formula & symmetry & theory & energy of formation [eV/atom] \\
\hline
Ag$_{2}$Ca$_{2}$MnNi$_{7}$ & No. 6 & MACE-MPA-0 (machine-learned potential) & -0.06 \\